Calculated properties

* zinc-blende GaP (F-43m), Ru on Ga's site, charge -1, spin 1, about C3v symmetry, nucleus: P with 1 Ru at 2.27 Å and 3 Ga at 2.36 to 2.37 Å, 2.27 Å from the atom with the most spin: DD-PBE0 on HSE06 geometries (remark: the ground state is unsure; the isotropic part lacks core polarization) isotropic ³¹P hyperfine coupling a -28.6 MHz, axial ³¹P hyperfine coupling b (A∥ = a + 2b) -2.64 MHz